Simulation summary

1. Ta<sub>5</sub>NbAs<sub>3</sub>P<sub>3</sub> (P3m1, no. 156), S-for-P substitution (site 1 of 3), 1-in-9 replacement: PET-MAD-S 1.6 (machine-learned potential) substitution energy 0.3 eV